Calculated properties

formula	case	method	remark	ionisation energy of occupied level 37, counted from the highest, degenerate levels grouped [eV]	ionisation energy of occupied level 38, counted from the highest, degenerate levels grouped [eV]	ionisation energy of occupied level 39, counted from the highest, degenerate levels grouped [eV]	ionisation energy of occupied level 40, counted from the highest, degenerate levels grouped [eV]	ionisation energy of occupied level 41, counted from the highest, degenerate levels grouped [eV]	ionisation energy of occupied level 42, counted from the highest, degenerate levels grouped [eV]
gaseous NiH(dmamp)	name: (1-dimethylamino-2-methyl-2-propoxo)hydridonickel	G0W0@ωB97X-D3(BJ)//ωB97X-D3(BJ)	not checked against measurements	20.6	22.3	23.0	23.7	24.5	29.0